With harmonic transition-state theory on RPBE//rev-vdW-DF2, we obtain for BH₃* → BH₂* + H* on acac-precovered Rh(211) (1.7 acac/nm²) (1.78 nm² cell, acac: acetylacetonate) (remark: any barrier to entering the layer is left out) a log10 of the reaction probability per collision from the gas (300 °C, if the layer doesn't block it) of 0.0.

With ωB97M-V/SMD//B3LYP-D4, we obtain for the aqueous oxidation of the Si-H bond of Si-H at a corner of a ten-atom cage cut from silicon and capped with H, as on a (111) face (a cluster model of silicon) by H2O2 with HCl (3 further explicit waters, etchant at 1 mol/L, its parts already together, one-step oxidation) (remark: this method missed its lab check; probably too high, as this functional overestimates saddles with a long O-O bond) a Gibbs energy of the transition state relative to the separated reactants (Si-O forms, H-O forms, Si-H breaks, O-O breaks and 2 H transfers, 25 °C) of 139.8 kJ/mol.

Calculations on the reaction Si-O + HBr → Si-Br + H-O of one molecule with one Si-O bond in silicon oxycarbide (amorphous, 9 at% C, 0 at% H, model formula Si₄₂C₁₀O₆₄) (at one 1.66 Å bond picked as typical, with the attacked Si bonded to 3 O and 1 C, and the leaving O to 2 Si at an angle of 129° to the bond) with rev-vdW-DF2 on r2SCAN+rVV10 geometries (remark: not checked against measurements; the glass is a bond-switching model) yield an energy of the molecule beside the bond before it reacts (relative to the free gas and the empty glass) of -0.37 eV.

Calculations on Pb at the Mo Σ3 (112) symmetric tilt GB with [11̄0] tilt axis (bcc) (one solute atom per 0.73 nm²) with RPBE (remark: only its sign in r2SCAN was checked against measurements) yield a Rice-Wang change in the work of separation per solute atom (negative if embrittling) (solute at its most stable site on either fracture surface) of -3.30 eV.

Calculations on the gas-phase reaction Sb(N(CH₃)₂)3 + N₂H₄ → Sb(N(CH₃)₂)2(NH₂NH) + HN(CH₃)₂ with ωB97X-D3(BJ) yield a Sb-N distance (new bond in the first product) of 2.02 Å, a Sb-N Mayer bond order (new bond in the first product) of 0.98, a Hirshfeld charge on the Sb in the first product of 0.46 e, a H-N distance (new bond in the second product) of 1.01 Å and a H-N Mayer bond order (new bond in the second product) of 0.98.

Calculations on S on N's site next to a vacancy of B in BN in F-43m (charge -1, spin 1/2, about C3v symmetry, nucleus: S with 3 B at 1.84 Å, part of the defect and with the most spin) with HSE yield a quadrupole coupling eQVzz/h of ³³S of -7.14 MHz, a field-gradient asymmetry η of 0.00, a net spin on the atom (in its Voronoi cell) of 0.325 electrons, a net s spin on the atom (in its PAW sphere) of 0.083 electrons, a net p spin on the atom (in its PAW sphere) of 0.222 electrons and a net d spin on the atom (in its PAW sphere) of -0.005 electrons.

With r2SCAN on HSE06 geometries, we obtain for a Ru dopant on an Al site (Ru_Al) in AlN (charge -2, spin 3/2, about C3v symmetry, nucleus: Al with 4 N at 1.81 to 1.92 Å, 3.1 Å from the atom with the most spin, mean of 6 alike) a quadrupole coupling eQVzz/h of ²⁷Al of -6.97 MHz and a net spin on the atom (in its Voronoi cell) of 0.022 electrons.

Calculations on the reaction C₂H₅* → CH₃* + CH₂* on Al/Cu-terminated θ-CuAl₂(101) with rev-vdW-DF2 (remark: not checked against measurements) yield a reaction energy (each species adsorbed separately) of 0.41 eV.